{"compound": "O₆Pb₂SnTi", "space_group": "Fm3̄m, #225", "system": "-0.75% biaxial strain in the (001) plane", "method": "DFT-PBEsol", "mean electron effective mass [electron masses]": 0.27}
{"compound": "AlAs₃Sr₃", "space_group": "Cmce, #64", "method": "LAK", "mean electron effective mass [electron masses]": 0.60}
{"compound": "ordered Hf₀.₅Zr₀.₅S₂", "space_group": "P3̄m1, #164", "system": "-1.2% biaxial strain in the (0001) plane", "method": "PBE+D3(BJ)", "mean electron effective mass [electron masses]": 0.56}
{"compound": "LaNbO₈TaY", "space_group": "P2, #3", "method": "DFT-PBE", "mean electron effective mass [electron masses]": 2.25}
{"compound": "LaO₈ScTa₂", "space_group": "Cm, #8", "system": "+2% uniaxial strain along [100]", "method": "DFT-PBEsol", "mean electron effective mass [electron masses]": 1.52}
{"compound": "ordered Ga₀.₄Al₀.₆As", "space_group": "R3m, #160", "system": "-3% biaxial strain in the (10-10) plane", "method": "DFT-PBE", "mean electron effective mass [electron masses]": 0.08}
{"compound": "BaLiTeF", "space_group": "P4/nmm", "method": "PW91", "mean electron effective mass [electron masses]": 0.49}
{"compound": "ordered Sn₀.₁₂₅Si₀.₈₇₅C", "space_group": "P3m1, #156", "method": "PBEsol+D3(BJ)", "mean electron effective mass [electron masses]": 0.38}
{"compound": "GeMg₂N₄Si", "space_group": "Pc, #7", "system": "+3% shear strain between [100] and [010]", "method": "DFT (LDA)", "mean electron effective mass [electron masses]": 0.31}
{"compound": "CuAu-ordered Al₀.₅In₀.₅As", "system": "+0.8% uniaxial strain along [110]", "method": "GLLB-SC", "mean electron effective mass [electron masses]": 0.09}
{"compound": "Li₂O₄PbTi", "space_group": "I4̄m2, #119", "system": "at 2 GPa", "method": "DFT-PBE", "remark": "doubtful", "mean electron effective mass [electron masses]": 0.82}
{"compound": "ordered Sc₀.₅In₀.₅N", "space_group": "P4/nmm, #129", "method": "WC", "mean electron effective mass [electron masses]": 0.31}
{"compound": "Ga4Al4P7As", "space_group": "P3m1", "system": "-0.5% uniaxial strain along [0001]", "method": "PBE+D3(BJ)", "mean electron effective mass [electron masses]": 0.33}
{"compound": "O₂PbZn", "space_group": "P4mm, #99", "system": "-3% uniaxial strain along [100]", "method": "DFT (LDA)", "mean electron effective mass [electron masses]": 0.52}
{"compound": "BrIn₂Sb", "system": "isolated sheet", "method": "vdW-DF-C09", "mean electron effective mass [electron masses]": 0.36}
{"compound": "CaGe2O5", "space_group": "P-1", "system": "+3% uniaxial strain along [010]", "method": "DFT-PBE", "mean electron effective mass [electron masses]": 0.34}
{"compound": "TiO2-II", "space_group": "Pbcn", "system": "+1.5% biaxial strain in the (100) plane", "method": "DFT-PBE", "remark": "doubtful", "mean electron effective mass [electron masses]": 1.99, "experiment": "unstrained TiO2 (anatase, I41/amd): electron mass 1 m_e (single crystal)"}
{"compound": "Ni₃O₆Se", "space_group": "R3, #146", "method": "DFT-r2SCAN", "remark": "not the ground state; doubtful: the gap is so narrow that the bands may be inverted", "mean electron effective mass [electron masses]": 0.46}
{"compound": "BiO₂TeY", "space_group": "I4mm, #107", "method": "DFT-PBE", "mean electron effective mass [electron masses]": 0.18}
{"compound": "PtS₇SeSn₃", "space_group": "R3m, #160", "system": "+1% uniaxial strain along [0001], other dimensions held", "method": "DFT-PBEsol", "remark": "doubtful", "mean electron effective mass [electron masses]": 0.50}
{"compound": "HgS", "space_group": "P3₂21, #154", "method": "DFT-PBE", "mean electron effective mass [electron masses]": 0.73, "experiment": "HgS (zinc blende, F-43m): electron mass 0.05 m_e"}
{"compound": "ordered Ga₀.₅Al₀.₅N", "space_group": "Cm, #8", "system": "+2% biaxial strain in the (010) plane", "method": "DFT-PBE", "mean electron effective mass [electron masses]": 0.22}
{"compound": "MoSSe", "space_group": "P6₃mc, #186", "system": "+1.6% uniaxial strain along [1-100]", "method": "TASK", "remark": "doubtful", "mean electron effective mass [electron masses]": 0.60}
{"compound": "Ag2ZnSiS4", "space_group": "I-42m", "method": "DFT-r2SCAN", "mean electron effective mass [electron masses]": 0.23}
{"compound": "Sb2S3", "space_group": "C2/m", "method": "PBE+D3(BJ)", "mean electron effective mass [electron masses]": 0.23}
{"compound": "O₆Si₂Zr", "space_group": "C2, #5", "system": "on the lattice of GeSi2O6", "method": "DFT-PBEsol", "mean electron effective mass [electron masses]": 0.61}
{"compound": "BaBiNaO₆Zr", "space_group": "F4̄3m, #216", "system": "+1% biaxial strain in the (001) plane, other dimensions held", "method": "DFT-PBEsol", "remark": "doubtful", "mean electron effective mass [electron masses]": 0.34}
{"compound": "AuLi2AsO4", "space_group": "P-42m", "method": "DFT-r2SCAN", "mean electron effective mass [electron masses]": 0.38}
{"compound": "Ba₄NaOSb₃", "space_group": "I4/mcm, #140", "method": "DFT-r2SCAN", "mean electron effective mass [electron masses]": 0.50}
{"compound": "Cl₂INa₃", "space_group": "P6̄m2, #187", "method": "WC", "mean electron effective mass [electron masses]": 0.37}
{"compound": "ordered Mg₀.₇₅Cd₀.₂₅O", "space_group": "Pm3̄m, #221", "system": "+2% biaxial strain in the (001) plane", "method": "BLYP", "mean electron effective mass [electron masses]": 0.23}
{"compound": "ordered Hf₀.₂₅Zr₀.₇₅O₂", "space_group": "Amm2, #38", "system": "+1% uniaxial strain along [100]", "method": "DFT-PBE", "mean electron effective mass [electron masses]": 0.83}